Computed values

At the DFT-PBEsol level, the band of the Al-N stretch of NH2 bonded to Al (mixed with the motion of the slab's own bonds; 5 modes per cell) at the reacting site before the step N-H* + N-Hf(NH2)3* → (N)2Hf(NH2)2* + NH3 (earlier: HfCl4 binds at N-H and loses Cl as HCl, then NH3 replaces the grafted group's Cl with NH2, releasing HCl (three times)) on AlN(10-10), with one NH2 on each top Al and one H on each top N (0.9 nm² cell) (remark: not checked against measurements; another conformer than in r2SCAN+rVV10; rough, from few k-points) shows an IR intensity per cell summed over both in-plane directions of 370 km/mol.

According to HSE06 ΔSCF on r²SCAN geometries, a C–Zr defect pair (CO–ZrAl) in α-Al$_{2}$O$_{3}$ (charge +1, atom: Zr with 5 O at 1.98 to 2.22 Å and 1 C at 2.16 Å, part of the defect) (remark: such values missed their lab check, which had only other elements) has a Zr 3d BE shift referenced to the zirconium-on-aluminum defect with charge +1 of -1.15 eV.

According to PBEsol ΔSCF on r²SCAN+rVV10 geometries, a C atom (in C9H21O6Ti; bonded to 3 H and C; one of 6 alike) of the adsorbed product of the step O-Ti(OiPr)3* + O3 → O-Ti(OiPr)2(OCMe2-OOOH)* (earlier: Ti(OiPr)4 binds at O-H and loses OiPr as iPrOH) on OH-terminated anatase TiO$_{2}$(001) (4.7 terminal OH nm⁻²) (surface coverage 0.78 nm⁻²) (remark: not checked against measurements; the real surface's full reconstruction is left out; the product may have lower forms) has a core-level C 1s binding-energy shift (relative to C bonded to 3 H and C in gaseous Ti(OiPr)4) of -0.20 eV.

At the r²SCAN+rVV10 level, a surface N atom (bonded to H and Si, and to Si of the adsorbate; donating an H bond to N; level with the adsorbate-free surface's top heavy atom) beside the adsorbed product of the step N-Si(SiCl3)Cl2* + H → N-Si(SiCl3)Cl* + HCl (earlier: Si2Cl6 binds at N-H and loses Cl as HCl; SiCl3 = trichlorosilyl) on β-Si3N4(0001) with 6.0 NH2 and 6.0 NH per nm² (coverage 0.67 per nm²) (remark: the product may have lower forms) shows a N-H bond distance of 1.04 Å, a N-Si bond distance of 1.75 Å, a bond length between surface N and adsorbate Si of 1.69 Å and a r(H···N) as hydrogen-bond donor of 1.85 Å.